Calculated properties

In6CuBa (space group P4/mmm, tetragonal); DFT-r2SCAN; density: 6.98 g/cm³; E_compound − E_competing phases: 26 meV/atom; cohesive energy (E_coh): 2.86 eV per atom; DOS at E_F: 0.24 per eV per atom
NaPoI (space group P4/nmm, tetragonal); DFT-PBE; density: 4.63 g/cm³; cohesive energy (E_coh): 2.35 eV per atom; DOS at E_F: 0.26 per eV per atom
LiAlSe2 (lithium aluminum selenide) (space group Pna2_1, orthorhombic); DFT-r2SCAN; density: 3.42 g/cm³; E_compound − E_competing phases: -101 meV/atom; cohesive energy (E_coh): 3.82 eV per atom
RuLa2I (space group R-3m, rhombohedral); r2SCAN+rVV10; density: 6.78 g/cm³; E_compound − E_competing phases: -8 meV/atom; cohesive energy (E_coh): 5.01 eV per atom; DOS at E_F: 0.52 per eV per atom
Sn2NaRbP2 (space group P-6m2, hexagonal); optB88-vdW; density: 3.91 g/cm³
CeLi2Br2Cl4 (space group C2/m, monoclinic); r2SCAN+rVV10; density: 3.28 g/cm³; E_compound − E_competing phases: 39 meV/atom; cohesive energy (E_coh): 3.80 eV per atom
BeCsP (space group C2/m, monoclinic); DFT-r2SCAN; density: 3.50 g/cm³; E_compound − E_competing phases: -117 meV/atom; cohesive energy (E_coh): 3.22 eV per atom
delafossite copper scandium oxide (space group R-3m, rhombohedral); DFT-r2SCAN; density: 4.59 g/cm³; E_compound − E_competing phases: 10 meV/atom; cohesive energy (E_coh): 5.99 eV per atom
Tl2MoO4 (space group Fddd); DFT-r2SCAN; density: 6.59 g/cm³; E_compound − E_competing phases: 17 meV/atom; cohesive energy (E_coh): 4.68 eV per atom
La2TeI2 (space group R-3m, rhombohedral); r2SCAN+rVV10; density: 5.67 g/cm³; E_compound − E_competing phases: -5 meV/atom; cohesive energy (E_coh): 4.51 eV per atom; DOS at E_F: 0.51 per eV per atom
InAg3 (space group P6_3/mmc, hexagonal); DFT-r2SCAN; density: 9.92 g/cm³; E_compound − E_competing phases: -2 meV/atom; cohesive energy (E_coh): 2.81 eV per atom; DOS at E_F: 0.31 per eV per atom
Cs2GeO3 (cesium metagermanate) (space group Cmcm, orthorhombic); DFT-r2SCAN; density: 4.79 g/cm³; E_compound − E_competing phases: 35 meV/atom; cohesive energy (E_coh): 4.15 eV per atom
defect chalcopyrite mercury gallium selenide; r2SCAN+rVV10; density: 6.10 g/cm³; E_compound − E_competing phases: -28 meV/atom; cohesive energy (E_coh): 3.11 eV per atom [experiment: density 6.1 g/cm³ (tetragonal)]
Sr2Ca (space group Pnma); DFT-HSE06; density: 2.31 g/cm³; E_compound − E_competing phases: 9 meV/atom
Ag3TiSc2C2 (space group R-3m, rhombohedral); DFT-r2SCAN; density: 6.52 g/cm³; E_compound − E_competing phases: 64 meV/atom; cohesive energy (E_coh): 5.02 eV per atom; DOS at E_F: 0.30 per eV per atom
BePb2O3 (space group R32, rhombohedral); DFT-r2SCAN; density: 6.39 g/cm³; E_compound − E_competing phases: 102 meV/atom